a free-standing (100) film of 8 cation layers cut from tetragonal (P42/nmc) Hf0.5Zr0.5O2 (indexed on a 3.6 × 3.6 × 5.2 Å cell, Hf and Zr in alternate planes, with 1 × (O replaced by 2 Cl) on each face per 37 Å² cell) was studied in one-shot HSE06 on r²SCAN+rVV10 orbitals and geometries (remark: not checked against measurements; the k-mesh can miss a band edge), where its ionization energy averaged over both surfaces equals 8.90 eV, its E_vac − E_CBM averaged over both faces equals 3.85 eV and its calculated VBM–CBM gap (counting any surface states) equals 5.0 eV.